Computed values

r2SCAN+rVV10 predicts that the hafnium gallium telluride Hf₂GaTe (Cmcm, No. 63) has a repeat distance per layer in the bulk of 12.27 Å and a shortest interlayer contact of 3.95 Å.
r2SCAN+rVV10 predicts that the magnesium gallium sulfide MgGa₂S₄ (R3̄m, No. 166) has a distance to the convex hull of 10 meV atom⁻¹, a crystal binding energy relative to isolated atoms of 3.96 eV per atom and a volumetric mass density of 3.36 g/cm3.
r²SCAN predicts that the (101) surface of tetragonal Ru₂Sr₃O₇ (top layer a half-occupied layer of Sr, then O, Sr and O) has an outward shift δz of outer Sr atoms with respect to mid-slab of -0.31 Å.
HSE gives P on Si's site next to a vacancy of Si in β-Si3N4 (P63/m) (remark: the host may rearrange around P_Si–v_Si(0); P_Si–v_Si can rearrange into a lower defect) a total spin moment for q = 0 of 1 μB.
r2SCAN+rVV10 with HSE06 band edges gives a Se-on-P antisite (Se(P)) in In₄CdP₄Se (R3m, No. 160) (at (0, 0, 0.05) on Wyckoff site 3a, growth optimized to form this defect) (remark: further charges may be stable) a midgap formation energy of -0.41 eV.
r2SCAN+rVV10 with HSE06 band edges gives I at the Se position (I(Se)) in cesium tin selenide CsSnSe₃ (P1̄, No. 2) (Wyckoff position 2i (0.34, 0.21, 0.95)) an unpaired electron number in the q = +1 state of 0.00, an unpaired electron number in the q = 0 state of 1 and an unpaired electron number in the q = -1 state of 0.00.
r²SCAN gives the (101̄0) surface of iridium oxide IrO₃ (P6₃22, No. 182) (top layer a half-occupied layer of O, then IrO₂) a workfunction of 7.09 eV.
HSE predicts that Cl at the O position (Cl(O)) in scheelite NbLaO₄ (remark: further charges may be stable) has a transition level ε(+/0) measured from the VBM of 4.03 eV and a donor ionization energy (+/0) of 1.75 eV.
r²SCAN gives the (100) surface of pyrochlore Ru₂Bi₂O₇ (top layer 2 O (out of 5 O), then O, BiRu₂ (out of Bi₂Ru₂) and O) a workfunction of 5.75 eV.
r2SCAN+U gives a neutral Fe vacancy in CaLaFeVO6 (Pc) (Fe-rich) a net moment change of 4 μB.
r²SCAN predicts that the (100) surface of B2 IrSc (top layer Sc, then Ir and, on the other side, top layer Ir, then Sc) has a mean surface excess energy per unit area of 2.72 J m-2 and a mean direction-averaged surface stress (tensile positive) of 0.2 N/m.
HSE predicts that interstitial O in Ba3Hf2O7 (I4/mmm) has a transition level ε(0/2-) measured from the VBM of 2.60 eV and a transition level ε(0/2-) measured down from the CBM of 2.59 eV.